Within a mean-field microkinetic model on r²SCAN+rVV10//rev-vdW-DF2 (worse than guessing on published processes), the thermal ALD process for Ti5Si3 with TiCl4 as the first precursor and Si3H8 as the second reactant on Si- and Ti-co-terminated Ti5Si3(0001) (doses: 10 Pa for 2 s then 100 Pa for 10 s, with 5 s purges) (remark: this model missed its lab check; some by-products' volatility is assumed; no growth of Ti5Si3; that may be false, as this functional puts deposition too far uphill; the outcome rests on a by-product's vapour pressure, which is very unsure) is found to have a net Si GPC at 200 °C of 0.00 atoms/nm² and a net Ti GPC at 200 °C of 0.00 atoms/nm².
Within a mean-field microkinetic model on RPBE//rev-vdW-DF2 (worse than guessing on published processes), plasma-free ALD of ZrSi2 on the Si-terminated (021) face of ZrSi2 (axes ordered c < a < b) with sequential ZrF4, SiH4 and H2 pulses (doses: 10 Pa for 2 s then 100 Pa for 10 s then 100 Pa for 10 s, with 5 s purges) (remark: this model missed its lab check; some by-products' volatility is assumed; no growth of ZrSi2; that may be false, as this functional puts deposition too far uphill) is found to have a net Si GPC at 400 °C of 0.020 atoms/nm² and a net Zr GPC at 400 °C of 0.013 atoms/nm².
thermal ALD of TiSi on Si-terminated TiSi(210) (axes b < c < a) from Ti(CH3)2Cp2, then Si3H8 (doses: 10 Pa for 2 s then 100 Pa for 10 s, with 5 s purges) was studied in a mean-field microkinetic model on RPBE//rev-vdW-DF2 (worse than guessing on published processes) (remark: this model missed its lab check; growth from the precursor alone may be false; the model has no sink for the precursor's carbon, so any that stays limits growth; no growth of TiSi; that may be false, as this functional puts deposition too far uphill), where its net Si GPC at 100 °C equals 0.00 atoms/nm², its net Ti GPC at 100 °C equals 0.00 atoms/nm², its net Si GPC at 200 °C equals 0.00 atoms/nm², its net Ti GPC at 200 °C equals 0.00 atoms/nm², its net Si GPC at 300 °C equals 0.00 atoms/nm² and its net Ti GPC at 300 °C equals 0.00 atoms/nm².
thermally activated (plasma-free) ALD of MoSi2 on tetragonal MoSi2(112) with Si termination, half-cycles in the order MoF5, Si2H6 (doses: 10 Pa for 2 s then 100 Pa for 10 s, with 5 s purges) was studied in a mean-field microkinetic model on r²SCAN+rVV10//rev-vdW-DF2 (worse than guessing on published processes) (remark: this model missed its lab check; growth from the precursor alone may be false; saturation is unsure, as dense layers rebuild the surface; unlimited, CVD-like growth from an endless supply of gas, off the film's composition; the outcome rests on a by-product's vapour pressure, which is very unsure), where its net Si GPC at 200 °C equals 0.0065 atoms/nm².
thermal ALD of TiSi2 on Si-terminated C54-TiSi2(111) from Ti(CH3CH(CH3)O)4, then SiH2I2 (doses: 10 Pa for 2 s then 100 Pa for 10 s, with 5 s purges) was studied in a mean-field microkinetic model on r²SCAN+rVV10//rev-vdW-DF2 (worse than guessing on published processes) (remark: this model missed its lab check; the model has no sink for the precursor's carbon, so any that stays limits growth; saturation is unsure, as dense layers rebuild the surface; no growth of TiSi2, with solid SiC favoured; that may be false, as this functional puts deposition too far uphill), where its net Si GPC at 100 °C equals 0.00 atoms/nm².